{"formula": "B in place of one Si atom 0.3 Å below the Ni/Si-terminated NiSi(111) surface", "case": "axes b < a < c", "xc": "rev-vdW-DF2", "remark": "this method missed its lab check on pure metals", "substitutional impurity formation energy (μ_B set by gaseous BH3 minus 3/2 H2, μ_Si by bulk solid Si) [eV]": 0.36, "energy change on moving the impurity to this site from an equivalent site 4.9 Å below the surface [eV]": 0.10}
{"formula": "CoSi(100) slab with one Ru atom substituted at the Co site 3.0 Å below its Co/Si-terminated surface", "xc": "RPBE on rescaled rev-vdW-DF2 geometries", "remark": "the same calculation in rev-vdW-DF2 missed its lab check on pure metals; the clean slab may be magnetic", "Ru_Co defect formation energy (μ_Ru from solid Ru, μ_Co from ferromagnetic bulk Co) [eV]": 0.14}
{"formula": "Sn in place of one Ni atom 4.0 Å below the ferromagnetic Ni(111) surface", "xc": "BEEF-vdW on rescaled rev-vdW-DF2 geometries", "remark": "the same calculation in rev-vdW-DF2 missed its lab check on pure metals", "substitution energy (Sn taken from solid α-Sn, Ni returned to ferromagnetic solid Ni) [eV]": -0.01}
{"formula": "Rh(211) (stepped surface) with Ta on one top-plane Rh site", "xc": "r2SCAN+rVV10 on rescaled rev-vdW-DF2 geometries", "remark": "the same calculation in rev-vdW-DF2 missed its lab check on pure metals; the slab may have a lower magnetic state", "substitution energy E_sub (Ta on the Rh site, elemental solid reference states) [eV]": -1.48, "energy change on moving the impurity to this site from an equivalent site 4.5 Å below the surface [eV]": 0.47}